Simulation summary

When an In atom (bonded to 5 O; 3.68 Å from the defect) at an O vacancy holding one H (charge -1; as H on metal; the missing O was bonded to 3 In and 1 Ga; nearest metals In at 1.6 Å, In at 1.8 Å, In at 2.2 Å, Zn at 3.5 Å and Ga at 3.6 Å) in InGaZnO₄ in the amorphous phase is calculated with LAK on r2SCAN geometries (remark: such values missed their lab check, which had only other elements; a learned potential made the glass; metals trap two of the electrons, and in HSE06 such forms are almost never as stable as charge +1), the QCC C_Q for In-115 is -120 MHz.